Q: What does DFT (PBE) give for In8PAs7 in No. 6?
A: The formation energy is -0.24 eV per atom.

Q: What does SevenNet-0 (machine-learned potential) give for PbCd3S4 in No. 160?
A: The formation energy is -0.58 eV per atom.

Task: estimate the PET-OMat-S+D3(BJ) (machine-learned potential) result for Sc3InAl3N7 in I4mm.
Answer: formation energy -1.38 eV per atom

Task: estimate the r2SCAN+rVV10 result for PtPdGeSi in No. 31 (remark: doubtful: it includes the strain energy of another functional's geometry).
Answer: formation energy -0.55 eV per atom

Q: What does WC give for TiFeCoNi in P4mm (remark: doubtful: it includes the strain energy of another functional's geometry)?
A: The formation energy is -0.18 eV per atom.

Q: What does DFT (PBEsol) give for Mg4ZnSb in No. 166?
A: The formation energy is -0.15 eV per atom.

Q: What does PBE+U give for MnV3F14 in C2/m?
A: The formation energy is -3.02 eV per atom.

Task: estimate the DFT (PBE) result for Hf2Ti2C3N in R-3m.
Answer: formation energy -1.16 eV per atom